Calculations on monoclinic NaO2Cl(100) [C2/c] (8.7 Å thick film) with HSE06 hybrid DFT yield an ionization potential of 6.13 eV. With rev-vdW-DF2, we obtain for a (001) thin film of Zr-Pd-In compound ZrPdIn2 (with a thickness of about 10 Å, orientation given in the ordered crystal's own axes) a density of states within about 0.2 eV of the Fermi level of 0.645 states/eV per atom. With DFT (PBEsol), we obtain for the (010) surface of MgCdS2 [Cm] (4.1 Å film) an electron affinity of 3.63 eV. Calculations on monoclinic Cd2SiF8 [C2/m] with HLE17 yield a theoretical band gap of 5.60 eV.